| crystal | theory | result |
|---|---|---|
| InP:Cd ([Cd] = 1×10¹³ cm⁻³, ε = +0.5%) | VASP (PBEsol) | binding energy 37.3 meV; rms radius 2.76 nm; freeze-out temperature 45.0 K |
| magnesium-doped GaP (dopant concentration 1.2×10¹⁶/cm³, strain +0.45%) | effective-mass theory with HSE06 parameters and dopant level | binding energy 45.1 meV; rms radius 2.50 nm |
| GaAs doped with germanium to a concentration of 1.1×10¹⁵ cm⁻³ at a strain of +0.3% | VASP (r2SCAN) | binding energy 28.2 meV; rms radius 3.53 nm; freeze-out temperature 60.5 K |
| boron-doped silicon (3×10¹⁴ cm⁻³) at a strain of −0.55% | VASP (PBEsol) | binding energy 36.0 meV; rms radius 2.99 nm; freeze-out temperature 59.5 K |
| GaP:Be ([Be] = 1×10¹³ cm⁻³, ε = +0.6%) | effective-mass theory with HSE06 parameters and dopant level | binding energy 44.5 meV; rms radius 2.50 nm |
| aluminum-doped silicon (4×10¹⁴ cm⁻³) at a strain of +0.4% | VASP (PBEsol) | binding energy 40.0 meV; rms radius 2.68 nm |
| GaP with 1×10¹⁷ cm⁻³ Cd at +0.45% strain | effective-mass theory with HSE06 parameters and dopant level | binding energy 62.8 meV; rms radius 1.90 nm |
| InP:C ([C] = 3×10¹³ cm⁻³, ε = −0.55%) | VASP (r2SCAN) | binding energy 38.9 meV; rms radius 2.61 nm; freeze-out temperature 50.4 K |
| GaP with 4×10¹³ cm⁻³ C at +0.5% strain | effective-mass theory with HSE06 parameters and dopant level | binding energy 46.2 meV; rms radius 2.43 nm |
| Si with 1.5×10¹³ cm⁻³ Ga at +0.3% strain | VASP (r2SCAN) | binding energy 43.5 meV; rms radius 2.53 nm; freeze-out temperature 52.1 K |
| arsenic-doped silicon (4×10¹⁴ cm⁻³) at a strain of +0.45% | VASP (r2SCAN) | binding energy 34.2 meV; rms radius 3.26 nm; freeze-out temperature 55.2 K |
| GaAs:Zn ([Zn] = 2×10¹³ cm⁻³, ε = +0.55%) | effective-mass theory with HSE06 parameters and dopant level | binding energy 21.8 meV; rms radius 4.30 nm |